Computed values

When a Cd-for-Mg substitution in rock salt magnesium monoxide (charge +1, spin 1/2, about D2h symmetry, nucleus: Mg with 6 O at 2.05 to 2.12 Å, 2.12 Å from the atom with the most spin, mean of 2 alike) is calculated with PBEsol on HSE06 geometries, the quadrupole coupling eQVzz/h of ²⁵Mg is 1.17 MHz and the net spin on the atom (in its Voronoi cell) is 0.005 electrons.

We ran r²SCAN on In on Si's site near the interface of pseudomorphic Si0.75Ge0.25 on Si(001) (2.0 Å into the Si from interface 1, at a site bonded to 4 Si, Fermi level at the VBM of Si0.75Ge0.25, against tetragonal In and Si) (remark: one site in one model; not checked against measurements) and found that its formation energy (charge -1) is 1.37 eV.

When helium trapped by the titanium vacancy in titanium disilicide (Cmcm) (He coordinated by 10 Si) is calculated with r²SCAN (remark: not checked against measurements), the binding energy of interstitial He to the vacancy (positive if they attract, without zero-point energy) is 2.95 eV and the binding energy of interstitial He to the vacancy (positive if they attract, with zero-point energy) is 2.99 eV.

When a surface Al atom (bonded to 3 N, and to N of the adsorbate; 0.1 Å above the adsorbate-free surface's top heavy atom) beside intact adsorbed SiMe3(NHSiMe3) on bare AlN(10-10) (coverage 0.59 per nm²) is calculated with r2SCAN ΔSCF on r2SCAN+rVV10 geometries (remark: its lab check passed, but had no case like this; at best metastable, as a reacted form is lower), the core-level Al 2p3/2 binding-energy shift (relative to the substrate's own line) is 0.43 eV, the initial-state part of the Al 2p3/2 shift (relative to the substrate's own line) is 0.35 eV and the final-state (screening) part of the Al 2p3/2 shift (relative to the substrate's own line) is 0.08 eV.

When polar orthorhombic (Pca21) HfO2 with Er on 6.25% of the cation sites and compensating vacancies on 1.56% of the O sites ((111) film, +2% biaxial strain, Hf30Er2O63 SQS cell, homogeneous polarization switching with polar and spacer layers interchanged) is calculated with r2SCAN+rVV10 (remark: this method missed its lab check; another path to the same state is lower; real films switch at far lower fields), the intrinsic coercive field from the path's steepest slope (forward) is 15.7 MV/cm and the intrinsic coercive field from the path's steepest slope (backward) is 13.7 MV/cm.

We ran PBEsol on HSE06 geometries on the F-Zr pair (F_{i}–Zr_{In}) in bixbyite indium sesquioxide (charge +1, spin 1/2, on the In site with 6 O at a mean 2.19 Å, about C1 symmetry, nucleus: In with 6 O at 2.11 to 2.33 Å, 2.33 Å from the atom with the most spin) (remark: a lower, rearranged state exists) and found that its quadrupole coupling eQVzz/h of ¹¹⁵In is 139 MHz and its net spin on the atom (in its Voronoi cell) is -0.003 electrons.

When a Zr-for-Sc substitution in cubic scandium(III) oxide (Ia-3) (Sc site surrounded by 6 O atoms averaging 2.12 Å away, m_tot(q = +1) = 0 μB, m_tot(q = 0) = 1 μB) is calculated with DD-r2SCAN (remark: one charge is never the lowest (negative U); from an extrapolated curve; such barriers missed their lab check, and real ones can be far lower), the classical capture barrier from the configuration-coordinate curves (electron capture at charge +1) is 0.02 eV and the Marcus capture barrier (electron capture at charge +1) is 0.03 eV.

When a C atom (in a molecule with no bond to the surface; bonded to 2 H and 2 C; one of 2 alike) of intact adsorbed trimethyl(pyrrolidino)silane on Ru(0001), with a full layer of H in fcc hollows (coverage 0.99 per nm²) is calculated with r2SCAN on r2SCAN+rVV10 geometries, the Bader charge of C (ground state) is 0.04 e, the Bader charge of C (with the core hole, counting its charge) is -1.08 e and the adsorbate's gain of Bader electrons with the core hole (which overstates the charge transfer) is 0.25.

When a Mg-for-B substitution in cubic boron nitride (charge +1, spin 1, about C3v symmetry, nucleus: N with 4 B at 1.55 to 1.57 Å, 2.37 Å from the atom with the most spin, mean of 6 alike) is calculated with HSE (remark: probably depends on the cell's size), the net p spin on the atom (in its PAW sphere) is 0.048 electrons.

We ran RPBE ΔSCF on r2SCAN+rVV10 geometries on a surface Co atom (bonded to 9 Co, and to C and W of the adsorbate; 0.1 Å above the adsorbate-free surface's top heavy atom; one of 2 alike) beside intact adsorbed W(CO)6 on bare Co(0001) (coverage 1.19 per nm²) (remark: its lab check passed, but had no case like this; its calibration, in a metal, may not carry over; at best metastable, as a reacted form is lower; about the mean of a spin-split line) and found that its core-level Co 2p3/2 binding energy (from the Fermi level, calibrated to one measured line) is 778.41 eV.

When SiCl2CH3* on Si-terminated Mo5Si3(110) is calculated with rev-vdW-DF2 (remark: this method missed its lab check), the formation energy (against CH4(g), SiH4(g), HCl(g) and H2(g)) is -2.55 eV.

When the gas-phase protolysis of Rh(hfac)(CO)2 by HCl to RhCl(CO)2 + H(hfac) (Hhfac: hexafluoroacetylacetone (enol), hfac: hexafluoroacetylacetonate) is calculated with transition-state theory with Eckart tunneling on ωB97M-V//ωB97X-D3(BJ) (remark: this method missed its lab check on rates), the log10 of the reaction probability per collision (100 °C, high-pressure limit) is -11.4, the log10 of the reaction probability per collision (200 °C, high-pressure limit) is -9.7, the log10 of the reaction probability per collision (300 °C, high-pressure limit) is -8.6 and the log10 of the reaction probability per collision (400 °C, high-pressure limit) is -7.8.

We ran HSE on Hf on Zr's site next to Ta on Zr's site in monoclinic ZrO2 (P21/c) (charge 0, spin 1/2, about C1 symmetry, nucleus: Ta with 7 O at 2.01 to 2.24 Å, part of the defect and with the most spin) and found that its net spin on the atom (in its Voronoi cell) is 0.662 electrons, its net s spin on the atom (in its PAW sphere) is 0.078 electrons, its net p spin on the atom (in its PAW sphere) is 0.002 electrons, its net d spin on the atom (in its PAW sphere) is 0.655 electrons and its net f spin on the atom (in its PAW sphere) is 0.001 electrons.

When the reaction Hf(CH3COO)4* → Hf vacancy + Hf(CH3COO)4(g) at a top Hf atom (originally bonded to 6 F) on HfF4(100) surface (periodic surface cell, 1.52 nm² in area) is calculated with ωB97M-V//r2SCAN+rVV10 (remark: not checked against measurements; a state may be metastable), the desorption energy of the etch product is 4.93 eV.

We ran LAK on r2SCAN geometries on a Ga atom (bonded to 4 O; 3.71 Å from the defect) at an O vacancy (charge +2; the missing O was bonded to 1 In and 2 Ga; nearest metals Ga at 2.2 Å, Ga at 2.4 Å, Ga at 2.8 Å, Ga at 2.8 Å and In at 2.9 Å) in amorphous In-Ga oxide (In:Ga = 1:5) (remark: such values missed their lab check; a learned potential made the glass) and found that its quadrupole coupling C_Q of ⁷¹Ga is 14.9 MHz.

We ran r²SCAN on a Ga atom (bonded to 4 O; 3.83 Å from the defect) at interstitial H (charge -1; as H on metal; nearest metals Zn at 1.7 Å, Zn at 1.8 Å, Zn at 2.3 Å, Zn at 2.4 Å and Zn at 2.7 Å) in non-crystalline Ga-Zn oxide of metal composition Ga:Zn = 1:1 (remark: such values missed their lab check; a learned potential made the glass; usually not the lowest form at this charge; includes a lasting rearrangement of the glass) and found that its quadrupole coupling C_Q of ⁷¹Ga is -19.2 MHz and its field-gradient asymmetry η is 0.17.

We ran ωB97M-V/C-PCM//B3LYP-D4 on the Si–Si bond-breaking reaction in H2O solution between the NH2O⁻ anion and a corner SiH-Si unit of the H-saturated Si10 cage representing a silicon (111) facet (associative pathway, 3 additional explicit waters, etchant concentration 1 mol/L) (remark: this method missed its lab check) and found that its Gibbs energy barrier at 25 °C (largest rise from the reactants or any minimum reached first) is 67.5 kJ/mol and its log10 of the Eyring rate per bond in s⁻¹ (25 °C, 1 mol/L of etchant) is 1.0.

When GaAs (space group F-43m) doped with 3.4×10²⁰ cm⁻³ Hg occupying 1.56% of the Ga sublattice (periodically doped with neutral impurities, r2SCAN cell parameters from before doping, excluding SOC) is calculated with LAK on r2SCAN geometries (remark: the same calculation in HSE06 missed its lab check), the calculated change in the band gap on doping (between the host-like band edges) is -0.104 eV.

We ran r²SCAN on Si diffusion along the Σ5 (210)[001] symmetric tilt grain boundary in bcc W (remark: this method missed its lab check; may depend on the cell's width) and found that its migration barrier of the pair of substitutional Si and a vacancy on W sites (along [001]) is 2.24 eV, its migration barrier of the pair of substitutional Si and a vacancy on W sites (along [1-20]) is 3.32 eV and its migration barrier of the Si interstitial or interstitialcy (along [001]) is 1.53 eV.

When diffusion of the pair of substitutional Ag and a vacancy on Al sites along the Σ3 (112)[1-10] symmetric tilt grain boundary in CsCl-type IrAl is calculated with r²SCAN (remark: not checked against measurements; a path might leave an antisite behind), the migration barrier (along [11-1]) is 3.68 eV, the migration barrier in the easiest direction minus the bulk's is -0.29 eV and the migration barrier in the easiest direction minus the bulk's, plus the segregation energy is -0.62 eV.

When Mg on Ga's site next to N on O's site in β-Ga2O3 (C2/m) (charge +3, at a 6-fold site of Ga and a 3-fold site of O, C1 symmetry, local vibrational mode: the 2nd highest of 2, an asymmetric O-N-O stretch) is calculated with HSE06 at r2SCAN's lattice (remark: its lab check passed, but had no case like this), the harmonic wavenumber is 1067 cm-1.

When the etch step (*N)2(*NH)SiCl + HF(g) → (*N)2SiClF···*NH2 (HF adding across the Si-N back bond (to *NH)) on (0001) surface of β-Si3N4 terminated by NH2 (6.0 nm⁻²) and NH (6.0 nm⁻²) (simulation box with 1.50 nm² in-plane area) is calculated with HSE06-D3(BJ)//r2SCAN+rVV10 (remark: r2SCAN+rVV10 missed its lab check on barriers; a higher saddle may lie on the way), the activation barrier (from the adsorbed state) is 1.71 eV.

We ran HSE on V_O near the SiO2/Al0.25Ga0.75N interface on the polar faces of Al0.25Ga0.75N (Al0.25Ga0.75N(0001) metal face/a-SiO2 interface 1, 4.4 Å into the SiO2, at a site bonded to 2 Si) (remark: one site in one model) and found that its net spin moment (charge state 0) is 0.00 μB and its shortest distance across the vacancy, Si-Si (charge state 0) is 2.40 Å.

When an O atom (bonded to 4 In at 2.05 to 2.39 Å) in non-crystalline In–Ga–Zn oxide with [In]:[Ga]:[Zn] = 4:1:1 (defect-free quenched configuration #7) is calculated with r²SCAN (remark: such values missed their lab check; a learned potential made the glass), the quadrupole coupling C_Q of ¹⁷O is 2.01 MHz and the field-gradient asymmetry η is 0.74.

When the reaction AlH(CH3)2* + CuCl* → AlH(CH3)2Cl* + Cu* on Al/Cu-terminated η2-CuAl(001) (axes b < c < a) is calculated with harmonic transition-state theory on rev-vdW-DF2 (remark: this method missed its lab check on barriers), the log10 of the forward rate constant in s⁻¹ (200 °C, per site at unit coverages) is 6.4, the log10 of the forward rate constant in s⁻¹ (300 °C, per site at unit coverages) is 7.4, the log10 of the forward rate constant in s⁻¹ (400 °C, per site at unit coverages) is 8.1 and the log10 of the backward rate constant in s⁻¹ (300 °C, per site at unit coverages) is 8.8.

When the reaction SnH4(g) + H* → SnH3* + H2(g) (exchange with a surface group; the molecule's Sn atom gives one of its own H atoms to the leaving group, and takes the surface's) at a surface Si atom on H-Si(111) surface (simulation box cross-sectional area: 1.15 nm2) is calculated with transition-state theory on HSE06-D3(BJ)//r2SCAN+rVV10 (remark: not checked against measurements), the log10 of the rate of crossing the barrier in s⁻¹ (from the gas at 1 Torr, per free site, 400 °C) is -9.0, the log10 of the rate of crossing the barrier in s⁻¹ (from the gas at 1 Torr, per free site, 600 °C) is -5.7, the log10 of the rate of crossing the barrier in s⁻¹ (from the gas at 1 Torr, per free site, 800 °C) is -3.6, the log10 of the rate of crossing the barrier in s⁻¹ (from the gas at 1 Torr, per free site, 1000 °C) is -2.1, the log10 of the rate constant of crossing the barrier in s⁻¹ (from the adsorbed state, 400 °C) is -2.0 and the log10 of the rate constant of crossing the barrier in s⁻¹ (from the adsorbed state, 600 °C) is 1.5.

We ran LAK on r2SCAN geometries on an O atom (bonded to 2 In and 1 Ga; 3.88 Å from the defect) at interstitial H (charge +1; as a hydroxyl; nearest metals Ga at 2.5 Å, In at 2.9 Å, In at 2.9 Å, Ga at 3.0 Å and Ga at 3.2 Å) in non-crystalline In-Ga oxide of metal composition In:Ga = 1:2 (remark: such values missed their lab check; a learned potential made the glass; the structure isn't a minimum in HSE06) and found that its quadrupole coupling C_Q of ¹⁷O is 5.09 MHz.

We ran r²SCAN on O at the asymmetric 104° grain boundary (2 -3 5)/(-1 0 -1) in MnP-type NiSi (lowest arrangement found, 3.16 solute atoms per nm²) (remark: not checked against measurements; the solute changed the boundary's structure; may depend on the cell's size) and found that its segregation energy from its most stable site in bulk NiSi (negative if bound) (mean per solute atom) is -2.77 eV.

We ran r²SCAN on an O atom (neighbours Ga at 1.82 Å (which has 4 O), Ga at 1.84 Å (5 O), In at 2.14 Å (6 O)) in non-crystalline In-Ga oxide of metal composition In:Ga = 3:1 (defect-free quenched configuration #7) (remark: not checked against measurements; a learned potential made the glass) and found that its initial-state O 1s binding-energy shift (relative to its element's mean in the defect-free film) is -0.26 eV.

When the reaction C2H5* → H* + C2H4(g) (β-hydride elimination; the group's β H atom goes to a surface Sb atom that is bonded to its site) at two bonded surface atoms (Al-C2H5 and bare Sb) on otherwise uncovered (110) surface of AlSb (slab model with a 1.61 nm² lateral cell) is calculated with r2SCAN+rVV10 (remark: not checked against measurements), the reaction energy (to the separated products) is 2.09 eV, the reaction energy (to the adsorbed products, before desorption) is 1.35 eV and the desorption energy of the gaseous product is 0.74 eV.

We ran RPBE on rescaled r2SCAN geometries on Cl trapped at a vacancy of Co in CoSi (P213) (remark: not checked against measurements; the small cell strains the interstitial, raising its energy) and found that its log10 of the vacancies per host atom needed to trap half of the Cl (100 °C) is -47.8, its log10 of the vacancies per host atom needed to trap half of the Cl (400 °C) is -26.9 and its log10 of the vacancies per host atom needed to trap half of the Cl (800 °C) is -17.2.

When the pre-reactive complex for the protonolysis reaction YCl3 + HI → YCl2I + HCl in the gas phase (S = 0) is calculated with PW6B95-D3(BJ)//ωB97X-D3(BJ) (remark: not checked against measurements), the enthalpy at 298 K relative to the separated reactants is -52.8 kJ/mol.